Calculated properties

formula, space group, case, theory, remark, result, experimental value
Y2NiAl4Ge2, "I4/mmm, no. 139", "-3.6% biaxial strain in the (110) plane, other dimensions held", DFT-PBEsol, -, E_strain 40.94 meV per atom; half-trace of the in-plane stress tensor (compression negative) -10.98 GPa, -
Pb2ZnTcO6, "I4/m, no. 87", -, MACE-MPA-0 (machine-learned potential), without LO-TO splitting, highest phonon wavenumber at q = 0 (without LO–TO splitting) 679 1/cm, -
NpRh2Ge2, "I4/mmm, no. 139", -, HISS, -, DOS within ~0.2 eV of E_F 0.281 states/eV per atom; electron spin polarization in an energy window around E_F 2.42 %; maximum site-projected spin moment 3.886 μ_B, -
TiSiGe, "Fdd2, no. 43", +1% uniaxial strain along [100], DFT (LDA), -, DOS within ~0.2 eV of E_F 0.349 states/eV per atom; σ_uniaxial (tensile > 0) 2.485 GPa, -
Ge2Bi2Se5, -, nanosheet, DFT-HSE06, -, calculated band-gap energy 1.08 eV, -
LuScCu2O2Se2, "P4mm, no. 99", "-4.5% uniaxial strain along [110], other dimensions held", mBJ, -, energy at which optical absorption first reaches 10 per micrometre 2.672 eV; reflectivity at 589 nm 24.94 %; optical constant n at 589 nm 2.995; k (589 nm) 0.000; optical constant n at 193 nm 2.675; k (193 nm) 1.742, -
NbSSe, "R3m, no. 160", -, HSE06+D3(BJ), -, mean atomic volume 19.2 Å3/atom, -
W2Co3Al, "P4/mmm, no. 123", on the lattice of Ti2Co3Al, DFT-r2SCAN, -, magnetic moment 0.87 μB/atom, -
BaRhTeO6, P312, -, DFT-r2SCAN, -, magnetic moment 0.11 μB/atom, -
C10H10Cl4N2Pt, "C2/m, no. 12", -, HSE06+D3(BJ), -, calculated band-gap energy 1.98 eV, -
Cu2HgSiSe2Te2, "Ama2, no. 40", -, MS-PBEl, doubtful: it includes the strain energy of another functional's geometry, E − E(Fmm2 ordering) 36.77 meV per atom, -
LaHfSbO6, "P312, no. 149", -0.5% biaxial strain in the (11-20) plane, DFT-HSE06, -, energy at which optical absorption first reaches 10 per micrometre 6.130 eV; reflectivity at 589 nm 9.120 %; optical constant n at 589 nm 1.865; k (589 nm) 0.000; optical constant n at 193 nm 2.359; k (193 nm) 0.259, -
La2Pd2Cu, C2/m, -, DFT-HSE06, -, DOS within ~0.2 eV of E_F 0.514 states/eV per atom, -
Ni2In-type Mn2Sn, -, spins alternating (11-20) planes, vdW-DF-C09, -, DOS within ~0.4 eV of E_F 0.984 states/eV per atom; maximum site-projected spin moment 2.913 μ_B, -
ordered In0.8Ga0.2P0.6As0.4, "Imm2, no. 44", -, MS0, -, calculated minimum direct band gap 0.588 eV, -
orthorhombic BeSiN2, Pna21, -1.5% biaxial strain in the (010) plane, DFT-r2SCAN, -, conduction-band effective mass 0.47 mₑ, -
La2AuZnSi2, "P-6m2, no. 187", -, SevenNet-0 (machine-learned potential), -, mean atomic volume 23.1 Å3/atom, -
Mg4MnSe4Te, "I-4, no. 82", -, r2SCAN+rVV10, -, formation energy from the elements -1.25 eV per atom, -
BaZrO3, "I4/mcm, no. 140", +4.5% shear strain between [100] and [001], DFT-r2SCAN, -, median of the energy distribution of optical transitions 8.854 eV; E_strain 8.339 meV per atom; stress in shear 4.024 GPa, -
AgCu3Se2, "C2/m, no. 12", -, HISS, -, calculated band-gap energy 0.00 eV, -
Ba2Fe2O5, "P4/mmm, no. 123", spins parallel, DFT-PBEsol, -, magnetic moment 0.75 μB/atom, -
BaSBr, "C2/m, no. 12", -, TASK, -, calculated minimum direct band gap 3.345 eV, -
V2Pd, Cmmm, -, RPA@r2SCAN, -, E − E(Fmmm ordering) 80.61 meV per atom, -
NiPtBi3, "P21/m, no. 11", +0.75% uniaxial strain along [001], PET-OMAD-S (machine-learned potential), -, E_strain 0.213 meV per atom; σ_uniaxial (tensile > 0) 0.412 GPa, -
Cd3SbBr3, "Pm-3m, no. 221", -3.6% biaxial strain in the (111) plane, N12, -, reflectivity at 589 nm 28.97 %; optical constant n at 589 nm 2.893; k (589 nm) 1.065; optical constant n at 193 nm 1.429; k (193 nm) 1.264, -
Sr2LuBiO6, C2/m, -, DFT-PBEsol, -, lowest zone-centre optic mode frequency (negative when imaginary) 66.30 1/cm; average high-frequency dielectric constant 4.961; long-wavelength refractive index n_∞ averaged over polarisation directions 2.227, -
stibnite Sb2S3, Pnma, -, rev-vdW-DF2, -, calculated minimum direct band gap 1.219 eV, "smallest direct gap 1.72 eV (single crystal, optical absorption)"
Ti3Sn, Pm-3m, +0.8% biaxial strain in the (001) plane, SevenNet-0 (machine-learned potential), -, E_strain 0.468 meV per atom; half-trace of the in-plane stress tensor (compression negative) 0.512 GPa, -
ordered VMn2Ge0.5Si0.5, "P4/mmm, no. 123", P4/mmm order with 67% unlike pairs, r2SCAN+rVV10, doubtful, DOS within ~0.4 eV of E_F 0.545 states/eV per atom; electron spin polarization in an energy window around E_F -78.46 %; maximum site-projected spin moment 0.990 μ_B, -
IrF4, "Fdd2, no. 43", at 2.5 GPa, DFT-HSE06, -, magnetic moment 0.20 μB/atom, -
Ti2WCo6Ni3, R3m, -, EAM (force field), -, elastic tensor component C44 36.78 GPa; Poisson's ratio (Voigt–Reuss–Hill average) 0.402; v_L (polycrystal) 4.734 km/s; polycrystalline transverse sound velocity 1.915 km/s; elastic-constant Debye temperature T_D 278.9 K, -
ordered Pd4Te0.5S0.5, "P-4, no. 81", +3% shear strain between [110] and [001], DFT-r2SCAN, -, DOS within ~0.2 eV of E_F 0.460 states/eV per atom; E_strain 1.775 meV per atom; stress in shear 1.158 GPa, -